{"compound": "alpha-GaN", "system": "complex formed by a native N interstitial and the H interstitial, charge +1, spin 1/2, about C1 symmetry, nucleus: Ga with 4 N at 1.90 to 1.94 Å, 1.92 Å from the atom with the most spin", "method": "r2SCAN on HSE06 geometries", "⁶⁹Ga quadrupole coupling constant [MHz]": 23.7, "spin density integrated over the atom's Voronoi cell [electrons]": -0.005}